Computed values

compound, space group, method, elastic constant (C44) [GPa], elastic constant (C55) [GPa], elastic constant (C66) [GPa], elastic constant (C15) [GPa], elastic constant (C25) [GPa], elastic constant (C35) [GPa]
C4H8Br2O2Zn, P2_1/c, r2SCAN+rVV10, 12.2, 9.9, 7.1, -0.3, 0.9, 1.5